First-principles data

crystal & symmetry & system & observed & functional & remark & result \\
\hline
AgAcO2 & P63/mmc & - & - & r²SCAN & - & formation enthalpy -2.32 eV per atom \\
MoGa3Ge & R-3m & - & - & r²SCAN & - & average volume per atom 19.6 A^3/atom \\
AuNaS2 & P4/mbm & - & - & r²SCAN & without LO-TO splitting & highest-frequency Γ mode without LO–TO splitting 335 cm⁻¹ \\
edgarbaileyite (Hg6Si2O7) & - & - & density 9.11 g/cm³ (edgarbaileyite, calculated from cell data, X-ray cell) & r²SCAN & - & crystal density 8.90 g/cm³; energy relative to competing phases -37 meV per atom; cohesive energy of the solid 3.54 eV per atom \\
TlF & P4/nmm & - & - & DD-r2SCANH with spin-orbit coupling & - & lowest direct band-to-band transition energy minus band gap in DD-r2SCANH 0.24 eV \\
Ag2SO4 & Ccce & - & - & r2SCAN+D4, averaged at 300 K & - & average hole effective mass 0.99 m0 \\
Li3NbOCl5 & Cmmm & - & - & r2SCAN+rVV10 & without LO-TO splitting & highest-frequency Γ mode without LO–TO splitting 414 cm⁻¹ \\
BaAu5 & P6/mmm & - & - & r2SCAN+rVV10 & - & formation enthalpy -0.46 eV per atom \\
Ga4AuMg & I4/mcm & wavelength: 633, thickness: 10 & - & PBEsol, from the optical spectrum & - & Drude plasma energy ħω_p 5.31 eV \\
LuNa3F6 & Pc & - & - & r²SCAN & - & crystal density 4.36 g/cm³; cohesive energy of the solid 4.80 eV per atom \\
BiCaO2Br & P21/m & - & - & r2SCAN+rVV10 & - & calculated E_gap 3.84 eV \\
GaCu2Te2I & I-4m2 & - & - & r2SCAN+rVV10 & - & crystal density 5.94 g/cm³; energy relative to competing phases 26 meV per atom; cohesive energy of the solid 3.22 eV per atom \\
UTl2O4 & P-3m1 & - & - & r2SCAN+rVV10 & - & formation enthalpy -2.26 eV per atom \\
YNi & Cmcm & - & - & PBE & - & net magnetic moment μ 0.00 Bohr magnetons per atom \\
NbV2O10P & P4/n & - & - & DD-r2SCANH with spin-orbit coupling & - & lowest direct band-to-band transition energy minus band gap in DD-r2SCANH 0.00 eV \\
RbNa2Mg2Sb4 & P4/nmm & - & - & r²SCAN & - & net magnetic moment μ 0.00 Bohr magnetons per atom \\